Computed values

Within r2SCAN, Sr4BiTe2Br (I4/mmm, no. 139) is found to have a heat of formation of -1.9 eV/atom.

The point defect O_i^{0} in Pd6Cu2Ge (P-62m, no. 189) (27 atoms per supercell, pure elements as reference) was studied in PBEsol, where its defect formation enthalpy ΔHf equals 0.2 eV.

BeAg2SnTe4 (I-4, no. 82) was studied in HSE06, where its average volume per atom equals 30 A^3/atom.

Ba3Be3AsP2H3 (R3) was studied in PBEsol, where its K0 equals 62 GPa.

Within TPSS, Sr2Pt8Sb5P7 (P1, no. 1) (remark: doubtful: it includes the strain energy of another functional's geometry) is found to have a heat of formation of -0.6 eV/atom.

Within PBEsol, the point defect Cd_Ca in CaHfNi2 (P4/mmm, no. 123) (dopant: Cd, 12.5%) is found to have a N(E) within ~0.4 eV of EF of 0.618 states/eV per atom.

The point defect v_Zr^{0} in Hf3Zr3TaN8 (R-3m, no. 166) (supercell of 30 atoms) was studied in r2SCAN, where its mean outward displacement of first-shell atoms from the defect site equals 0.106 Å and its maximum host-atom displacement equals 0.167 Å.

Within r2SCAN, a (100)-oriented surface of SrCa4S5 (C2/m, no. 12) (5.8 Å slab) is found to have a conduction band minimum below the vacuum level of 3.0 eV.

A (110)-oriented surface of Sc2Cu2Sn (Cmmm, no. 65) (11.8 Å slab) was studied in SevenNet-0 (machine-learned potential), where its surface energy γ equals 1.2 J m⁻².

Within vdW-DF2, Si2SeS (C2, no. 5) is found to have an enthalpy of mixing ΔH_mix from the C2/m end members SiS and SiSe of 1.053 meV atom⁻¹.

Within rSCAN, a neutral Ti vacancy in TiRuSi (Pnma) (24-atom cell, from the pure elements) (remark: doubtful: it includes the strain energy of another functional's geometry) is found to have a defect formation enthalpy ΔHf of 4.1 eV.

Sc2FeIn (P4/mmm, no. 123) was studied in WC, where its N(E) within ~0.2 eV of EF equals 0.404 states/eV per atom and its mean Fermi velocity ⟨vF⟩ equals 4.375 10⁵ m/s.

Within HSE06, a (110)-oriented surface of NaLiZnSe2 (C2/m, no. 12) (15.2 Å slab) is found to have a surface energy γ of 0.5 J m⁻².

Within LDA, a freestanding sheet of CdSnSCl2 (Cmcm, no. 63) (2L) is found to have a conduction band minimum below the vacuum level of 3.5 eV.

Within PBEsol, the point defect Fe_Pt^{0} in Fe2CoPt (I-4m2, no. 119) (36 atoms per supercell, pure elements as reference) is found to have a defect formation enthalpy ΔHf of 0.9 eV.

A (110)-oriented surface of TiRuIrAl (F-43m, no. 216) (8.5 Å slab) was studied in MACE-MPA-0 (machine-learned potential), where its surface energy γ equals 2.4 J m⁻².